| Formula | Case | Theory | Remark | A_iso(¹⁷⁷Hf) [MHz] | Axial hyperfine constant b of hafnium-177 with A∥ = a + 2b [MHz] |
|---|---|---|---|---|---|
| monoclinic hafnia | N–Al complex (NO–AlHf), charge +3, spin 1/2, on the O site with 3 Hf at a mean 2.08 Å, about C1 symmetry, nucleus: Hf with 6 O at 2.00 to 2.24 Å and 1 N at 2.84 Å, 2.84 Å from the atom with the most spin | HSE | the isotropic part lacks core polarization | -2.44 | 1.76 |